Crystal & System & Theory & Mean Y-O bond length [Å] & Mean Y-N bond length [Å] & Shortest intermolecular F-C contact [Å] & Shortest intermolecular H-H contact [Å] & Shortest intermolecular F-H contact [Å] \\
\hline
solid Y(C10H10F7O2)3(bipy) (C10H10F7O2 has SMILES CC(C)(C)C(=O)C=C([O-])C(F)(F)C(F)(F)C(F)(F)F) & hypothetical molecular crystal built by substitution into the Dy analogue's structure, P21/c, 4 f.u. per primitive cell & rev-vdW-DF2 & 2.320 & 2.530 & 2.99 & 2.17 & 2.46 \\